At the GGA-PBEsol level, Cl in the Σ = 5 (210) symmetric tilt boundary of fcc Ir, tilt axis [001] (number of solute atoms per unit GB area = 1.21 nm⁻²) (remark: the same calculation in r2SCAN missed its lab check) shows a segregation energy from its most stable site in bulk Ir (negative if bound) (most stable site) of -1.78 eV.